{"compound": "tetragonal RhMnO4", "space_group": "I41md", "method": "DFT (r2SCAN)", "density [g/cm³]": 6.28, "cohesive energy [eV/atom]": 4.80}